DFT results

orthorhombic CaVO3 [Pnma, No. 62], (120)-oriented surface
functional: DFT (r2SCAN)
surface energy: 0.96 J/m2

Ni1 Sb1 Ti1 [P6_3mc, No. 186], (11-20)-oriented surface, without spin polarization
functional: r2SCAN+rVV10
surface energy: 1.59 J/m2

O1 Pb1 Ra3 [R-3, No. 148], (01-12)-oriented surface
functional: DFT (r2SCAN)
surface energy: 0.08 J/m2

O3 Sc1 Tl1 [R3c, No. 161], (01-12)-oriented surface
functional: DFT (r2SCAN)
remark: may be polar
surface energy: 1.15 J/m2

Cu1 Ta2 Zn3 [P6_3/mmc, No. 194], (0001)-oriented surface
functional: DFT (r2SCAN)
surface energy: 2.27 J/m2

ordered AgIn0.5Al0.5O2 [P-3m1, No. 164], (11-20)-oriented surface
functional: DFT (r2SCAN)
surface energy: 0.77 J/m2

Bi2 Ca1 O4 [R-3m, No. 166], (0001)-oriented surface
functional: r2SCAN+rVV10
surface energy: 0.14 J/m2

Ag4 Li2 Te3 [P2_1/c, No. 14], (20-1)-oriented surface
functional: r2SCAN+D4
remark: perhaps lowered by a distortion
surface energy: 0.36 J/m2

Ba2Sr2HgMn2O9 [P321], (10-11) surface
functional: r2SCAN+U
surface energy: 0.83 J/m2

ordered Ga0.5Al0.5SiAs [Pmn2_1, No. 31], (100)-oriented surface
functional: r2SCAN+rVV10
surface energy: 1.18 J/m2

Ba2ZrF8 [Pnma], (100) surface
functional: r2SCAN+rVV10
surface energy: 0.55 J/m2

S1 Se9 [P3_121, No. 152], (11-20)-oriented surface
functional: r2SCAN+rVV10
surface energy: 0.21 J/m2

Fe2 Se3 V1 [P2_1/m, No. 11], (10-1)-oriented surface
functional: r2SCAN+rVV10
surface energy: 0.17 J/m2

Se8 Sr1 Ta1 Ti1 Tl5 [P2, No. 3], (010)-oriented surface
functional: r2SCAN+rVV10
surface energy: 0.32 J/m2

Hf1 O3 Pb1 [Pbam, No. 55], (001)-oriented surface
functional: DFT (r2SCAN)
surface energy: 0.87 J/m2

As3 Sc4 Te1 [P6_3/mmc, No. 194], (10-11)-oriented surface
functional: DFT (r2SCAN)
surface energy: 1.09 J/m2

Mo1 Pa1 Re1 U3 [P3m1, No. 156], (10-11)-oriented surface
functional: r2SCAN+rVV10
surface energy: 2.57 J/m2

LiAg3 [Pm-3m], (211) surface
functional: DFT (r2SCAN)
surface energy: 0.95 J/m2

As2 P1 Ru3 Ti3 [P-62m, No. 189], (11-21)-oriented surface
functional: r2SCAN+rVV10
surface energy: 1.70 J/m2

Cr1 O3 [Pnma, No. 62], (001)-oriented surface, without spin polarization
functional: r2SCAN+rVV10
surface energy: 0.22 J/m2

As4 B2 Ge1 O11 [C2, No. 5], (201)-oriented surface
functional: DFT (r2SCAN)
remark: perhaps lowered by a distortion
surface energy: 0.38 J/m2

BaFe2Sb2 [I4/mmm], (211) surface
functional: DFT (r2SCAN)
surface energy: 0.81 J/m2

Ca2Cu3Zn8Al6 [P-1], (10-1) surface
functional: DFT (r2SCAN)
surface energy: 1.14 J/m2

Be2 C4 Hf3 [Pnnm, No. 58], (100)-oriented surface
functional: DFT (r2SCAN)
surface energy: 2.12 J/m2

La4GeI5 [C2/m], (401) surface
functional: r2SCAN+rVV10
surface energy: 0.32 J/m2

Os2 Sc1 Ti1 [Fm-3m, No. 225], (111)-oriented surface
functional: DFT (PBEsol)
surface energy: 2.85 J/m2

CaTe [P63/mmc], (10-10) surface
functional: DFT (r2SCAN)
surface energy: 0.51 J/m2

Ag1 Zn3 [R-3m, No. 166], (10-17)-oriented surface
functional: DFT (r2SCAN)
surface energy: 0.78 J/m2

F3 Pb1 Rb1 [R3c, No. 161], (11-20)-oriented surface
functional: DFT (r2SCAN)
remark: perhaps lowered by a distortion
surface energy: 0.16 J/m2

Ca2TaSi6N11 [P4bm], (001) surface
functional: DFT (r2SCAN)
remark: may be polar
surface energy: 2.00 J/m2

ordered Mg0.5Zn0.5Te [P-4m2, No. 115], (112)-oriented surface
functional: r2SCAN+rVV10
surface energy: 0.44 J/m2

Bi2TeF4 [R-3m], (10-14) surface
functional: DFT (r2SCAN)
surface energy: 0.24 J/m2